crystal & symmetry & functional & 633 nm k value of the film & index of refraction of the film at 633 nm \\
\hline
Ag$_{2}$CdGeTe$_{4}$ & I$\bar{4}$ & r2SCAN+rVV10 with the gap of HSE06, with independent particles & 1.68 & 2.97 \\
CaMo5O8 & P21/c & r2SCAN with the gap of HSE06, with independent particles & 0.98 & 3.92 \\
Ba$_{5}$Bi$_{2}$O$_{2}$ & Ima2 & r2SCAN+rVV10 with the gap of HSE06, with independent particles & 0.59 & 3.34 \\